Simulation summary

[DFT-r2SCAN] pyrite-type palladium dinitride, neutral native N interstitial, simulation box of 48 atoms: largest shift of a host atom = 0.450 Å